Within LDA, Mn<sub>2</sub>SnMoO<sub>7</sub> (Cm, no. 8) (-1% biaxial strain in the (001) plane) is found to have a volume of 13.2 Å³ per atom.
vanadia (Pmm2, no. 25) (on the lattice of Ta2O5) was studied in r2SCAN, where its density of states within about 0.4 eV of the Fermi level equals 0.186 states/eV per atom.
Sn<sub>2</sub>GeSi<sub>3</sub>N<sub>8</sub> (Pm, no. 6) (+2.4% uniaxial strain along [001], other dimensions held) was studied in r2SCAN, where its calculated smallest direct gap equals 2.230 eV.
CoNiZnSn (P4mm, no. 99) (-2.4% biaxial strain in the (001) plane) was studied in PET-OMat-S (machine-learned potential), where its volume equals 13.7 Å³ per atom.